DFT results

Compound & Theory & Result \\
\hline
calcium carbonate (0001)/yttrium oxyfluoride (0001) junction & r2SCAN+rVV10 & interfacial work of separation 0.71 J m⁻²; shortest nearest-neighbour distance across the interface 2.22 Å; interfacial dipole shift 0.33 eV \\
I4/mmm BaO2(001) on R-3m Sr2NBr(10-11) & r2SCAN+rVV10 with HSE06 band edges & ΔEv (film relative to the substrate) -2.50 eV; ΔEc (film relative to the substrate) -1.52 eV \\